[DFT-r2SCAN] Ti3MnB4 in Pmmm, (013) facet: vacuum work function = 4.44 eV
[DFT-r2SCAN] Mn13Fe2 in P-1, (10-1) facet: vacuum work function = 3.63 eV
[DFT-r2SCAN] α-Ta5Si3 in I4/mcm, (211) surface: vacuum work function = 4.34 eV
[DFT-r2SCAN] NiAs-type IrSb, (10-10) facet: vacuum work function = 4.83 eV
[DFT-r2SCAN] Ba3Cu4As4 in C2/m, (201) facet: vacuum work function = 2.24 eV
[DFT-r2SCAN] K5Bi2Sb2 in C2/m, (100) surface: vacuum work function = 2.08 eV
[DFT-r2SCAN] Y5BSe4 in I4/m, (310) facet: vacuum work function = 2.74 eV
[DFT-r2SCAN] Mg3Ir2P2 in Cmcm, (130) facet: vacuum work function = 4.19 eV